Computed values

crystal & space group & method & result \\
\hline
monoclinic BaB4O6F2 & Cc & DFT (r2SCAN) & elastic modulus c46 -0.3 GPa \\
Ca4Si3O9(OH)2 & Ama2 & DFT (r2SCAN) & 1s-projected electron count per H site in the occupied bands 0.3; occupied H 1s band center relative to the valence band maximum -5.61 eV; 3p-projected electron count per Si site in the occupied bands 0.9; occupied Si 3p band center relative to the valence band maximum -3.79 eV; 2p-projected electron count per O site in the occupied bands 5.2; occupied O 2p band center relative to the valence band maximum -2.13 eV \\
CdZnO2 & P3m1 & DFT (r2SCAN) & enthalpy of formation -1.35 eV/atom \\
monoclinic U3Pt4Ga2 & C2/m & DFT (r2SCAN) & Ga-site V_zz 11.1 ×10²¹ V/m²; η_Q(Ga) 0.17; absolute value of the nuclear quadrupole coupling constant of gallium 45.8 MHz; position of the highest-frequency peak in the gallium NQR spectrum 23.0 MHz \\